Calculated properties

HfZrO4 (Pc), vacancy of O next to a vacancy of Zr, polar orthorhombic phase, Hf and Zr in alternate (001) planes, charge -1, spin 1/2, on the O site with 1 Hf and 2 Zr at a mean 2.11 Å, about C1 symmetry, nucleus: Zr with 7 O at 2.07 to 2.27 Å, 3.79 Å from the atom with the most spin by hybrid DFT (HSE06) (remark: this charge is never the stable one; the isotropic part is numerically unsure by about 3 MHz; the isotropic part lacks core polarization) => isotropic ⁹¹Zr hyperfine coupling a 3.13 MHz